DFT results

evGW0@r²SCAN predicts that a neutral bismuth vacancy defect (site 2 of 2) in ZnBi2MnO6 (zinc bismuth manganese oxide) (R3) (30-atom cell) (remark: doubtful) has a calculated widest gap in the density of states around EF of 0.891 eV.
hybrid DFT (HSE06) predicts that ordered Ge0.375Si0.625 (P-4m2) has a calculated widest gap in the density of states around EF of 1.045 eV and a calculated gap between the highest occupied and lowest unoccupied levels of 1.045 eV.
hybrid DFT (HSE06) gives Co substituting for Zn in zinc-blende ZnS (F-43m) (6.25% Co) a calculated widest gap in the density of states around EF of 3.253 eV, a calculated gap between the highest occupied and lowest unoccupied levels of 3.253 eV, a total magnetic moment per cell of 3 Bohr magnetons and a maximum spin magnetic moment on a single atom of 2.590 Bohr magnetons. Measurements on undoped ZnS (sphalerite, F-43m) find a band gap of 3.67 eV.
hybrid DFT (HSE06) predicts that a substitutional aluminum impurity at the gallium site in MgGa2SnAs4 (magnesium gallium tin arsenide) (I-42m) (1 in 8) has a calculated widest gap in the density of states around EF of 1.225 eV and a calculated gap between the highest occupied and lowest unoccupied levels of 1.225 eV.
hybrid DFT (HSE06) gives neutral bismuth on the selenium site (site 5 of 6) in KP2BiSe6 (P21) (40-atom cell) a calculated widest gap in the density of states around EF of 1.070 eV, a calculated gap between the highest occupied and lowest unoccupied levels of 1.070 eV, a total magnetic moment per cell of 1 Bohr magnetons and a maximum spin magnetic moment on a single atom of 0.297 Bohr magnetons.
hybrid DFT (HSE06) gives a neutral Cu interstitial in SnAl2O4 (Ama2) (42-atom cell) a calculated widest gap in the density of states around EF of 2.642 eV, a calculated gap between the highest occupied and lowest unoccupied levels of 0.916 eV, a total magnetic moment per cell of 1 Bohr magnetons and a maximum spin magnetic moment on a single atom of 0.151 Bohr magnetons.
HSE06+D3(BJ) predicts that a neutral Pt vacancy in TiPtS3Se (Cm) (36-atom cell) has a calculated widest gap in the density of states around EF of 1.137 eV and a calculated gap between the highest occupied and lowest unoccupied levels of 1.137 eV.
WC predicts that a substitutional arsenic impurity at the tellurium site in Mg2SiTe4 (I-42m) (1 in 20) (remark: doubtful) has a calculated widest gap in the density of states around EF of 1.301 eV.
B1WC gives ordered InSe0.5S0.5 (P3m1) a calculated widest gap in the density of states around EF of 1.319 eV and a calculated gap between the highest occupied and lowest unoccupied levels of 1.319 eV.
DFT (PBEsol) predicts that a neutral In-on-Al antisite (site 2 of 2) in In2Al3P5 (I-4m2) (30-atom cell) has a calculated widest gap in the density of states around EF of 1.332 eV and a calculated gap between the highest occupied and lowest unoccupied levels of 1.332 eV.
hybrid DFT (HSE06) predicts that a neutral oxygen interstitial in Cd6Se5Te (Pmm2) (24-atom cell) has a calculated widest gap in the density of states around EF of 1.357 eV and a calculated gap between the highest occupied and lowest unoccupied levels of 1.357 eV.
DFT (r2SCAN) gives Se substituting for Br (4-fold site) in Na2FeBr4 (Cmmm) (1 in 16) a calculated widest gap in the density of states around EF of 0.881 eV and a calculated gap between the highest occupied and lowest unoccupied levels of 0.126 eV.